DFT results

At the r2SCAN+rVV10 level, the etch step *In + *AsH2 + HBr(g) → *In-Br + AsH3(g) (HBr turning AsH2 into AsH3; once the site has reacted with 2 HBr) on (110) face of InAs with no preadsorbed species (1.57 nm² cell) (remark: the saddle covers only a later part of the step) shows a In-Br distance at the transition state (a bond that the reaction forms) of 2.83 Å, a As-H distance at the transition state (a bond that the reaction forms) of 2.37 Å, a scissile Br–H bond length in the transition structure of 1.48 Å, a transition-state As-In bond length, shorter of the two bonds broken of 2.69 Å and an As-In distance at the TS (longer of the two bonds cleaved) of 3.49 Å.